compound & space group & functional & remark & result \\
\hline
Nb4MnFe5Al2 & Amm2 & r2SCAN & - & mean Fe–neighbor distance (12 nearest neighbors) 2.661 angstrom \\
Mn$_8$Co$_2$PtFe & Pm & PBEsol & doubtful & mean Fe–neighbor distance (12 nearest neighbors) 2.478 angstrom; mean Pt–neighbor distance (12 nearest neighbors) 2.530 angstrom \\
Ni$_5$FeMn$_4$ & P2/m & PBEsol & - & mean Fe–neighbor distance (12 nearest neighbors) 2.465 angstrom; mean Ni–neighbor distance (12 nearest neighbors) 2.467 angstrom \\
Cr3FeCo4 & Fmm2 & PBEsol & - & mean Fe–neighbor distance (12 nearest neighbors) 2.439 angstrom \\
FeRuPd6Ni4 & C2/m & r2SCAN & - & mean Fe–neighbor distance (12 nearest neighbors) 2.658 angstrom; mean Ru–neighbor distance (12 nearest neighbors) 2.662 angstrom \\